DFT results

Compound  System  Theory  Remark  Result
a parallel bilayer of WSi2N4 sliding from AbBcBbA BcCaCcB to AbBcBbA CaAbAaC stacking  at -2% biaxial strain, sites lettered from the bottom, anions in capitals  rev-vdW-DF2  not checked against measurements; this method probably binds layers somewhat too strongly  interlayer binding energy 23.39 meV/Å²; sliding barrier 9.84 meV per unit cell; sliding barrier per area 1.399 meV/Å²
α-cristobalite SiO2(101) with 4.9 single silanols per nm²  reaction O-Ni(C5H5)* + H2O → O-Ni(OH)* + CpH (co-reactant's ligand exchange; following O-H* + NiCp2 → O-Ni(C5H5)* + CpH; the grafted Ni is bonded to one O of the surface), 1.63 nm² cell  r²SCAN+rVV10  -  H-C distance at the transition state (a bond that the reaction forms) 1.33 Å; Ni-O distance at the transition state (a bond that the reaction forms) 1.96 Å; O-H distance at the transition state (a bond that the reaction breaks) 1.33 Å; Ni-C distance at the transition state (a bond that the reaction breaks, shortest of 5) 2.13 Å; Ni-C distance at the transition state (a bond that the reaction breaks, longest of 5) 2.95 Å; lower bound on the transition state's imaginary frequency 960 cm-1
clean ZrN(100) surface  ordered monolayer of the phosphonic acid C8H19O3P (R-PO(OH)2 → RPO3H* + ½ H2, R = octyl), Γ = 3.18 molecules nm⁻², 1/cell  rev-vdW-DF2  -  number of gauche bonds in the tails 0 per cell; mean number of bonds to the surface 2 per molecule; mean bond length from the molecule's O to the surface's Zr 2.21 Å
reactant complex of the gas-phase oxidative addition Cu(acac) + SiH2Cl2 → CuH(SiHCl2)(acac)  singlet; acac: acetylacetonate  r²SCAN-D4//ωB97X-D3(BJ)  not checked against measurements  enthalpy at 298 K relative to the separated reactants -75.4 kJ/mol